Relaxed structures from a DFT study of interstitial Be at the threading mixed (a+c) dislocation in GaN (P63mc)

They can include metastable forms and reference structures, such as a clean host or a free molecule. Learned potentials proposed many of the starting structures, and made any amorphous part.

The defect in the dipole's cell (BeGa336N336, charge -1, net moment 1 μB), relaxed in r2SCAN:
673
Lattice="19.2073 -19.3712 2.4399 18.9034 19.3712 -3.2153 0 0 10.3674" pbc="T T T"
N 13.8 12.054 -1.963
N 21.733 9.212 -1.753
N 17.024 11.972 -1.758
N 23.37 11.991 -1.764
N 20.219 11.974 -1.699
N 15.689 14.805 -1.638
N 18.837 14.754 -1.569
N 21.983 14.758 -1.586
Ga 28.043 7.454 -1.524
Ga 13.713 10.163 -1.439
Ga 26.462 10.165 -1.369
N 20.682 17.538 -1.373
N 17.532 17.563 -1.355
Ga 15.31 7.293 -1.327
Ga 26.62 4.708 -1.168
Ga 24.921 7.422 -1.211
Ga 16.929 10.105 -1.192
Ga 23.319 10.156 -1.16
Ga 15.43 12.934 -1.152
Ga 24.962 12.919 -1.162
Ga 18.56 7.345 -1.11
Ga 21.765 7.387 -1.079
Ga 20.142 10.126 -1.103
Ga 23.499 4.655 -0.97
Ga 18.632 12.89 -1.041
Ga 21.813 12.905 -1.042
Ga 28.613 2.041 -0.854
Ga 20.327 4.614 -0.925
Ga 17.28 15.684 -0.881
Ga 20.432 15.672 -0.87
Ga 25.418 1.938 -0.773
Ga 19.115 1.831 -0.652
Ga 22.268 1.874 -0.689
Ga 35.337 0.946 -0.595
Ga 32.148 1.183 -0.646
Ga 19.133 18.449 -0.649
N 32.614 4.816 -0.394
N 7.088 4.655 -0.26
Ga 12.843 0.55 -0.125
Ga 34.166 3.744 -0.118
N 10.364 4.592 -0.083
Ga 9.886 0.854 0.047
N 8.869 7.414 -0.038
Ga 3.584 0.926 0.085
Ga 6.744 0.924 0.065
N 29.532 4.834 0.23
N 10.543 10.227 0.155
Ga 16.765 -3.795 0.293
Ga 5.453 3.708 0.284
N 12.131 7.332 0.276
Ga 8.662 3.681 0.354
N 13.743 4.408 0.448
N 27.977 7.485 0.417
Ga 7.217 6.488 0.469
N 13.759 10.159 0.532
Ga 11.933 3.591 0.585
Ga 31.196 4.2 0.63
N 15.344 7.276 0.644
N 26.415 10.191 0.576
N 12.201 -4.771 0.723
Ga 10.433 6.434 0.676
N 24.897 7.421 0.735
Ga 15.392 -6.588 0.818
N 31.775 -4.352 0.785
N 26.591 4.695 0.775
N 16.947 10.111 0.772
N 23.295 10.168 0.789
N 15.432 12.956 0.816
N 24.916 12.952 0.786
N 10.651 -7.438 0.883
N 17.119 4.506 0.933
Ga 29.601 6.633 0.867
N 18.576 7.327 0.852
N 21.765 7.377 0.874
Ga 12.096 9.22 0.944
N 20.138 10.131 0.853
N 18.62 12.913 0.918
N 21.784 12.93 0.911
Ga 31.441 -6.242 1.023
N 20.351 4.584 1.034
N 23.51 4.633 0.98
N 33.609 -1.681 1.089
N 30.594 -1.468 1.143
N 28.716 2.012 1.111
Ga 13.68 6.301 1.069
Ga 28.024 9.284 1.056
N 17.239 15.726 1.077
N 20.39 15.711 1.084
N 7.568 -7.386 1.246
Ga 13.84 -4.054 1.179
N 25.473 1.902 1.183
Ga 12.281 -6.582 1.33
N 9.239 -4.664 1.277
Be 30.635 -3.25 1.251
N 32.158 1.23 1.32
N 15.988 1.655 1.34
N 19.141 1.788 1.306
N 22.303 1.845 1.267
Ga 26.504 6.534 1.293
Ga 15.303 9.163 1.272
Ga 24.892 9.249 1.346
Ga 13.755 12.021 1.264
N 19.087 18.496 1.305
N 27.299 -0.775 1.4
N 35.366 1.014 1.365
Ga 28.187 3.839 1.352
Ga 16.961 6.397 1.434
Ga 10.7 -9.239 1.494
N 6.192 -4.606 1.521
Ga 33.377 -3.58 1.503
N 29.071 -3.536 1.502
N 24.177 -0.904 1.509
Ga 23.373 6.483 1.508
Ga 18.535 9.192 1.457
Ga 21.735 9.223 1.479
Ga 16.986 11.968 1.462
Ga 20.197 11.971 1.529
Ga 23.368 11.991 1.47
N 11.202 -1.98 1.566
N 21.03 -0.954 1.597
Ga 15.566 3.531 1.575
Ga 25.121 3.746 1.632
Ga 20.195 6.449 1.556
Ga 21.954 14.747 1.647
Ga 15.591 14.785 1.619
N 8.074 -1.843 1.702
N 14.744 -1.358 1.691
N 17.867 -1.046 1.692
Ga 18.792 3.657 1.73
Ga 21.983 3.703 1.734
Ga 18.787 14.74 1.662
Ga 9.178 -6.501 1.787
N 22.943 -3.702 1.848
N 26.089 -3.658 1.783
N 4.928 -1.826 1.795
Ga 35.205 -0.874 1.821
N 12.822 0.581 1.804
N 34.119 3.805 1.819
Ga 10.839 -3.817 1.854
Ga 32.122 -0.683 1.872
Ga 27.146 1.073 1.879
Ga 17.479 17.53 1.873
Ga 20.643 17.516 1.857
N 19.821 -3.744 1.969
Ga 28.884 -1.708 2.038
N 3.611 0.95 2.04
N 6.769 0.95 2.019
N 9.899 0.894 1.999
Ga 20.777 0.917 2.027
Ga 23.943 0.961 1.956
N 23.073 -14.723 2.139
N 21.595 -6.492 2.137
N 24.786 -6.466 2.087
Ga 17.644 0.841 2.08
Ga 30.487 1.89 2.097
Ga 33.829 1.938 2.13
N 19.899 -14.729 2.205
N 23.256 -9.232 2.233
N 28.04 -6.447 2.222
N 16.743 -3.877 2.228
Ga 7.789 -3.701 2.153
Ga 25.816 -1.779 2.193
Ga 14.644 0.589 2.242
N 5.477 3.73 2.242
N 21.625 -11.987 2.267
N 24.826 -11.968 2.255
N 20.08 -9.257 2.337
N 26.479 -9.207 2.303
N 18.456 -6.54 2.341
Ga 4.671 -3.685 2.292
Ga 22.665 -1.833 2.29
N 8.691 3.713 2.317
N 16.777 -14.68 2.392
N 18.468 -11.982 2.427
Ga 19.516 -1.878 2.391
Ga 12.87 -1.385 2.402
Ga 9.713 -0.991 2.398
N 31.045 3.78 2.445
N 7.238 6.503 2.43
Ga 24.577 -4.582 2.539
Ga 27.786 -4.533 2.483
Ga 16.368 -2.031 2.512
Ga 3.382 -0.916 2.532
Ga 6.542 -0.919 2.478
N 11.96 3.611 2.54
Ga 19.62 -18.455 2.566
N 16.936 -9.259 2.603
Ga 21.436 -4.624 2.624
N 10.467 6.445 2.643
Ga 21.481 -15.684 2.744
N 15.349 -11.93 2.74
Ga 11.561 1.716 2.727
Ga 8.391 1.834 2.747
Ga 5.225 1.862 2.738
Ga 23.22 -7.371 2.79
Ga 26.431 -7.322 2.837
N 15.334 -6.561 2.757
Ga 18.358 -4.685 2.823
Ga 2.057 1.849 2.766
N 29.55 6.541 2.805
Ga 18.339 -15.691 2.853
Ga 20.061 -12.927 2.943
Ga 23.224 -12.904 2.858
Ga 21.69 -10.156 2.92
Ga 24.87 -10.119 2.898
Ga 20.072 -7.416 2.916
Ga 32.688 4.65 2.867
N 12.129 9.206 2.918
N 13.791 -9.24 3.002
N 31.431 -6.323 2.974
N 13.72 -3.774 2.996
Ga 7.106 4.632 2.962
N 13.739 6.304 3.048
N 27.98 9.244 2.996
Ga 18.547 -10.174 3.104
Ga 28.093 -10.084 3.054
Ga 10.363 4.551 3.128
Ga 16.938 -12.905 3.174
N 12.213 -11.892 3.191
Ga 16.962 -7.443 3.215
Ga 29.724 -7.246 3.21
N 26.455 6.488 3.237
Ga 8.856 7.408 3.178
N 15.346 9.147 3.242
N 13.807 11.993 3.227
N 12.218 -6.524 3.27
Ga 15.306 -4.722 3.314
N 28.101 3.742 3.298
N 24.868 9.231 3.291
Ga 15.42 -10.141 3.437
N 10.644 -9.204 3.436
N 33.309 -3.524 3.438
N 16.991 6.374 3.399
N 18.556 9.185 3.416
N 21.733 9.213 3.431
Ga 10.5 10.237 3.367
N 17.021 11.972 3.425
N 23.368 11.992 3.42
N 15.532 3.527 3.524
Ga 29.673 4.763 3.506
N 20.19 6.425 3.512
N 23.343 6.454 3.457
Ga 12.083 7.317 3.484
N 20.216 11.976 3.485
Ga 13.854 -12.778 3.588
N 25.058 3.699 3.577
N 15.649 14.813 3.574
N 18.822 14.758 3.619
N 21.977 14.76 3.599
Ga 13.841 -7.445 3.662
N 9.117 -6.459 3.73
N 18.759 3.623 3.689
N 21.936 3.662 3.687
Ga 13.768 4.431 3.679
Ga 28.042 7.452 3.664
N 10.741 -3.732 3.789
N 35.154 -0.82 3.777
N 32.108 -0.62 3.809
N 27.041 1.016 3.827
Ga 13.721 10.129 3.753
Ga 26.462 10.164 3.816
N 20.67 17.538 3.812
N 17.5 17.565 3.83
Ga 12.272 -10.102 3.861
Ga 31.632 -4.484 3.885
N 23.867 0.911 3.911
N 30.292 1.344 3.907
Ga 15.315 7.283 3.859
Ga 12.353 -4.724 3.97
N 28.865 -1.674 3.984
N 17.594 0.796 4.029
N 20.718 0.867 3.98
Ga 26.615 4.711 4.021
Ga 24.92 7.423 3.974
Ga 16.928 10.104 3.991
Ga 23.319 10.157 4.024
Ga 15.411 12.926 4.026
Ga 24.962 12.918 4.022
Ga 10.718 -7.414 4.128
N 7.721 -3.65 4.099
N 25.744 -1.832 4.145
N 33.833 2.052 4.082
Ga 17.082 4.555 4.148
Ga 18.561 7.344 4.074
Ga 21.765 7.387 4.105
Ga 20.141 10.128 4.081
Ga 18.625 12.892 4.143
Ga 21.811 12.906 4.142
N 4.618 -3.643 4.242
N 22.597 -1.887 4.242
N 14.604 0.557 4.175
Ga 23.498 4.653 4.213
N 19.455 -1.938 4.345
Ga 33.516 -1.768 4.323
N 12.816 -1.316 4.337
Ga 28.568 2.058 4.336
Ga 20.328 4.613 4.259
Ga 17.25 15.684 4.306
Ga 20.422 15.672 4.315
N 27.721 -4.584 4.439
N 6.484 -0.872 4.433
N 9.653 -0.939 4.357
Ga 25.416 1.928 4.407
N 19.646 -18.421 4.523
Ga 7.592 -7.383 4.488
Ga 9.269 -4.687 4.522
N 24.524 -4.634 4.491
N 16.361 -2.115 4.462
N 3.33 -0.873 4.486
Ga 30.294 -0.577 4.52
Ga 19.116 1.829 4.531
Ga 22.269 1.871 4.494
Ga 19.116 18.449 4.534
N 21.37 -4.675 4.573
Ga 27.259 -0.774 4.648
Ga 35.352 0.955 4.596
Ga 32.218 1.182 4.592
Ga 15.969 1.729 4.563
N 21.497 -15.66 4.698
N 23.186 -7.397 4.745
Ga 24.155 -0.882 4.743
N 11.499 1.799 4.684
N 2.012 1.89 4.719
N 5.182 1.902 4.693
N 8.353 1.881 4.703
N 18.339 -15.655 4.803
N 23.23 -12.89 4.812
N 26.423 -7.349 4.801
N 18.269 -4.751 4.766
Ga 6.182 -4.619 4.759
Ga 11.149 -2.065 4.801
Ga 21.01 -0.921 4.826
N 32.547 4.741 4.797
N 20.048 -12.912 4.892
N 21.668 -10.159 4.871
N 24.872 -10.121 4.856
N 20.016 -7.444 4.863
Ga 29.218 -3.453 4.942
Ga 8.041 -1.874 4.93
Ga 14.718 -1.276 4.93
Ga 17.85 -0.988 4.915
N 7.088 4.656 4.924
N 18.502 -10.182 5.049
N 28.119 -10.092 5.023
Ga 26.098 -3.631 5.002
Ga 4.895 -1.846 5.025
N 16.895 -12.893 5.117
Ga 22.936 -3.677 5.077
Ga 12.844 0.55 5.058
Ga 34.159 3.744 5.074
N 10.364 4.592 5.101
N 8.869 7.417 5.147
N 16.883 -7.486 5.158
N 29.758 -7.259 5.186
N 15.18 -4.82 5.25
Ga 19.814 -3.709 5.203
Ga 6.745 0.925 5.249
Ga 9.887 0.855 5.231
Ga 18.1 -17.518 5.276
Ga 24.775 -6.428 5.315
Ga 3.586 0.927 5.269
N 10.541 10.235 5.344
Ga 19.95 -14.763 5.439
Ga 23.108 -14.746 5.369
N 15.349 -10.181 5.379
Ga 21.597 -6.466 5.368
Ga 28.023 -6.374 5.437
N 29.564 4.786 5.436
N 13.756 -12.878 5.528
Ga 21.654 -11.994 5.5
Ga 24.837 -11.968 5.481
Ga 23.264 -9.215 5.462
Ga 26.469 -9.179 5.526
Ga 16.767 -3.797 5.477
Ga 5.453 3.708 5.468
Ga 8.663 3.682 5.538
N 12.131 7.333 5.461
Ga 16.842 -14.743 5.628
Ga 20.106 -9.249 5.573
N 13.761 -7.488 5.601
Ga 18.477 -6.516 5.583
N 13.745 4.409 5.633
N 27.988 7.469 5.601
Ga 18.515 -12.006 5.665
N 31.84 -4.564 5.736
Ga 7.217 6.49 5.653
N 13.758 10.159 5.724
N 12.207 -10.146 5.799
Ga 16.977 -9.279 5.847
Ga 11.933 3.592 5.769
N 15.344 7.276 5.83
N 26.419 10.185 5.76
N 12.201 -4.772 5.907
Ga 31.181 4.024 5.912
Ga 10.433 6.436 5.861
N 24.899 7.42 5.919
Ga 15.398 -11.993 5.989
Ga 15.391 -6.59 6.002
N 26.594 4.692 5.962
N 18.576 7.327 6.035
N 16.947 10.11 5.955
N 20.138 10.132 6.037
N 23.296 10.168 5.973
N 15.43 12.947 5.993
N 24.917 12.95 5.97
N 10.651 -7.44 6.067
N 17.118 4.506 6.118
Ga 29.611 6.597 6.052
N 21.764 7.379 6.058
Ga 12.094 9.227 6.129
N 18.617 12.912 6.102
N 21.784 12.93 6.095
Ga 13.846 -9.276 6.247
Ga 31.407 -6.321 6.203
N 20.348 4.585 6.217
N 23.504 4.637 6.162
Ga 28.028 9.272 6.239
N 33.527 -1.722 6.275
N 28.626 2.002 6.276
Ga 13.68 6.303 6.254
N 17.219 15.725 6.261
N 20.383 15.709 6.268
Ga 12.278 -11.938 6.435
N 7.568 -7.387 6.43
Ga 13.841 -4.055 6.363
N 30.288 -0.562 6.45
N 22.289 1.847 6.45
N 25.436 1.911 6.361
Ga 13.735 12.048 6.428
Ga 12.281 -6.583 6.515
N 9.238 -4.665 6.461
N 32.219 1.309 6.512
N 15.985 1.656 6.524
N 19.136 1.789 6.489
Ga 26.507 6.531 6.478
Ga 15.3 9.168 6.457
Ga 24.893 9.248 6.529
N 19.085 18.494 6.486
N 27.232 -0.76 6.578
N 35.355 1.015 6.556
Ga 28.188 3.825 6.555
Ga 16.96 6.398 6.617
Ga 18.534 9.192 6.64
Ga 16.981 11.968 6.643
Ga 10.701 -9.241 6.679
N 6.19 -4.606 6.705
Ga 33.223 -3.632 6.676
N 24.153 -0.902 6.694
Ga 20.195 6.45 6.739
Ga 23.372 6.485 6.691
Ga 21.735 9.224 6.662
Ga 20.196 11.972 6.712
Ga 23.367 11.991 6.654
N 29.046 -3.421 6.792
N 11.2 -1.98 6.75
N 21.02 -0.954 6.781
Ga 15.563 3.533 6.757
Ga 25.113 3.752 6.814
Ga 18.774 14.74 6.842
Ga 21.95 14.747 6.83
Ga 15.552 14.779 6.767
N 26.037 -3.655 6.948
N 8.072 -1.843 6.886
N 14.741 -1.358 6.875
N 17.862 -1.046 6.875
Ga 18.79 3.658 6.914
Ga 21.979 3.704 6.917
Ga 9.178 -6.502 6.971
Ga 10.839 -3.817 7.038
N 22.927 -3.704 7.029
N 4.924 -1.826 6.979
Ga 35.162 -0.881 7
Ga 32.101 -0.67 7.027
N 12.82 0.581 6.988
N 34.137 3.839 7.008
Ga 20.642 17.516 7.038
Ga 23.922 0.962 7.141
Ga 27.082 1.072 7.065
Ga 30.308 1.337 7.132
Ga 17.479 17.528 7.054
N 18.057 -17.465 7.23
N 19.814 -3.745 7.152
Ga 28.89 -1.628 7.216
N 3.61 0.949 7.224
N 6.768 0.95 7.203
N 9.899 0.894 7.183
Ga 20.769 0.917 7.211
N 23.073 -14.722 7.323
N 21.591 -6.495 7.321
N 24.782 -6.467 7.274
Ga 7.788 -3.701 7.337
Ga 17.64 0.842 7.263
Ga 33.829 1.98 7.338
N 19.898 -14.729 7.389
N 24.826 -11.966 7.439
N 23.255 -9.234 7.416
N 28.043 -6.423 7.398
N 16.739 -3.879 7.412
Ga 25.796 -1.781 7.375
Ga 14.642 0.59 7.426
N 5.478 3.73 7.426
N 21.623 -11.987 7.45
N 20.077 -9.259 7.52
N 26.48 -9.199 7.487
N 18.452 -6.545 7.526
Ga 4.668 -3.686 7.477
Ga 22.651 -1.835 7.472
N 8.692 3.714 7.501
N 16.768 -14.682 7.572
N 18.463 -11.985 7.61
Ga 27.738 -4.497 7.622
Ga 19.509 -1.88 7.575
Ga 12.868 -1.384 7.586
Ga 9.712 -0.991 7.582
N 7.24 6.505 7.614
Ga 24.554 -4.585 7.727
Ga 16.364 -2.032 7.696
Ga 3.375 -0.917 7.716
Ga 6.539 -0.919 7.662
N 11.96 3.613 7.724
N 31.077 3.779 7.735
Ga 19.625 -18.454 7.752
N 16.927 -9.269 7.788
Ga 21.426 -4.627 7.808
N 10.469 6.451 7.827
Ga 21.481 -15.683 7.928
N 15.326 -11.956 7.928
N 15.331 -6.565 7.94
Ga 11.561 1.717 7.911
Ga 2.055 1.848 7.95
Ga 8.391 1.834 7.931
Ga 5.224 1.862 7.922
Ga 18.337 -15.688 8.038
Ga 23.224 -12.902 8.041
Ga 23.217 -7.374 7.974
Ga 26.437 -7.309 8.019
Ga 18.352 -4.689 8.007
Ga 32.685 4.693 8.04
N 29.547 6.552 7.986
Ga 20.059 -12.926 8.126
Ga 21.689 -10.157 8.104
Ga 24.872 -10.115 8.081
Ga 20.07 -7.419 8.1
Ga 7.107 4.634 8.145
N 12.128 9.224 8.103
Ga 28.093 -10.079 8.24
N 13.786 -9.247 8.186
N 31.423 -6.298 8.167
N 13.719 -3.776 8.18
N 13.737 6.311 8.232
N 27.978 9.247 8.179
Ga 18.544 -10.176 8.288
Ga 10.364 4.555 8.312
Ga 16.932 -12.908 8.358
N 12.206 -11.904 8.372
Ga 16.957 -7.45 8.399
Ga 29.727 -7.221 8.399
N 26.456 6.487 8.421
Ga 8.858 7.414 8.361
N 15.337 9.165 8.428
N 12.217 -6.527 8.454
Ga 15.304 -4.726 8.498
N 28.105 3.732 8.493
N 24.868 9.231 8.475
Ga 10.502 10.261 8.548
Ga 15.409 -10.158 8.62
N 10.645 -9.209 8.62
N 33.207 -3.568 8.64
N 16.987 6.38 8.582
N 23.343 6.455 8.64
N 18.555 9.185 8.6
N 15.53 3.53 8.707
Ga 29.684 4.754 8.655
N 20.189 6.427 8.696
Ga 12.083 7.328 8.668
Ga 13.823 -12.83 8.764
Ga 13.839 -7.451 8.846
N 25.056 3.705 8.76
N 9.117 -6.461 8.913
N 35.154 -0.831 8.948
N 18.757 3.626 8.873
N 21.935 3.665 8.871
Ga 13.767 4.436 8.862
Ga 12.27 -10.116 9.046
N 10.74 -3.733 8.973
N 32.137 -0.643 8.951
N 27.039 1.039 9.025
Ga 31.416 -4.342 9.124
N 23.866 0.919 9.098
N 30.267 1.219 9.086
Ga 12.352 -4.726 9.154
N 28.799 -1.632 9.15
N 17.593 0.798 9.213
N 20.716 0.871 9.164
Ga 10.717 -7.419 9.312
N 7.72 -3.652 9.282
N 25.73 -1.822 9.337
N 33.809 2.048 9.294
Ga 17.079 4.559 9.331
N 4.616 -3.644 9.426
N 22.589 -1.884 9.427
N 14.604 0.558 9.358
N 19.453 -1.936 9.529
Ga 33.522 -1.78 9.503
N 12.815 -1.316 9.521
N 9.654 -0.939 9.541
N 27.61 -4.602 9.589
N 16.36 -2.113 9.645
N 6.483 -0.872 9.617
N 19.643 -18.422 9.707
Ga 7.594 -7.387 9.671
Ga 9.268 -4.689 9.705
N 24.498 -4.631 9.682
N 3.33 -0.874 9.668
Ga 30.358 -0.755 9.717
Ga 15.968 1.731 9.747
N 21.361 -4.674 9.757
Ga 29.145 -3.484 9.797
Ga 27.246 -0.753 9.819
N 21.498 -15.661 9.881
N 23.183 -7.398 9.929
N 18.267 -4.749 9.95
Ga 6.181 -4.62 9.942
Ga 24.146 -0.876 9.922
N 11.498 1.799 9.868
N 2.009 1.889 9.903
N 5.181 1.901 9.877
N 8.352 1.881 9.887
N 18.342 -15.655 9.987
N 23.232 -12.89 9.996
N 24.872 -10.121 10.039
N 20.017 -7.443 10.047
N 26.419 -7.35 9.984
Ga 11.15 -2.066 9.985
Ga 21.006 -0.917 10.01
N 20.051 -12.911 10.075
N 21.669 -10.16 10.055
Ga 8.041 -1.875 10.113
Ga 14.718 -1.275 10.114
Ga 17.848 -0.985 10.099
N 18.506 -10.177 10.232
N 28.123 -10.082 10.208
Ga 26.065 -3.624 10.192
Ga 4.895 -1.847 10.208
N 16.905 -12.881 10.3
N 16.885 -7.48 10.341
Ga 22.92 -3.673 10.263
N 29.759 -7.217 10.379
N 15.18 -4.818 10.434
Ga 19.809 -3.707 10.388
Ga 18.094 -17.52 10.46
Ga 24.771 -6.427 10.494
Ga 19.953 -14.764 10.622
Ga 23.109 -14.747 10.552
N 15.356 -10.166 10.56
Ga 23.265 -9.216 10.646
Ga 21.597 -6.465 10.552
Ga 28.006 -6.352 10.617
N 13.769 -12.84 10.702
Ga 21.657 -11.994 10.683
Ga 24.838 -11.968 10.664
Ga 26.468 -9.177 10.709
Ga 16.854 -14.728 10.815
Ga 18.522 -11.999 10.849
Ga 20.109 -9.246 10.757
N 13.762 -7.485 10.785
Ga 18.479 -6.513 10.765
N 12.208 -10.139 10.985
Ga 16.983 -9.272 11.028
Ga 15.407 -11.976 11.164
Ga 13.848 -9.273 11.429
Ga 12.279 -11.935 11.613
N 18.047 -17.468 12.414
